First-principles data

amorphous In2O3, O atom (bonded to 4 In; 2.66 Å from the defect) at an O vacancy holding one H (charge +1; as H on metal; the missing O was bonded to 3 In; nearest metals In at 2.3 Å, In at 2.7 Å, In at 2.8 Å, In at 2.8 Å and In at 3.6 Å) by HSE06 on r²SCAN geometries (remark: such values missed their lab check; a learned potential made the glass) => NQCC C_Q for ¹⁷O 2.38 MHz
am-InGaZnO₄, O atom (bonded to 2 In and 2 Zn; 2.59 Å from the defect) at an O vacancy holding two H (charge 0; as two H on metals; the missing O was bonded to 3 In and 1 Zn; nearest metals In at 1.8 Å, Zn at 2.0 Å, In at 2.2 Å, In at 2.6 Å and Ga at 3.5 Å) by HSE06 on r²SCAN geometries (remark: such values missed their lab check; a learned potential made the glass; includes a lasting rearrangement of the glass) => NQCC C_Q for ¹⁷O 1.87 MHz